Computed values

When the reaction O-H* + HfCp(NMe2)3 → O-Hf(C5H5)(NMe2)2* + HNMe2 (HfCp(NMe2)3 = (cyclopentadienyl)tris(dimethylamido)hafnium) at a full inhibitor layer of ethanol (bound by EtOH + OH* → C2H5O* + H2O; 5.9 per nm²) on amorphous HfO2 with 6.7 OH/nm² (simulation cell cross-section 1.19 nm²) is calculated with ωB97M-V//r2SCAN+rVV10 (remark: not checked against measurements; a surface atom is drawn up, over an unknown barrier; an unconfirmed saddle; one patch of a glass that a learned potential made), the transition-state energy (relative to the separated reactants) is 1.59 eV, the activation barrier (from the adsorbed state) is 2.48 eV and the shift of the transition-state energy by the inhibitor (inhibited less uninhibited surface, each at its best site) is 3.40 eV.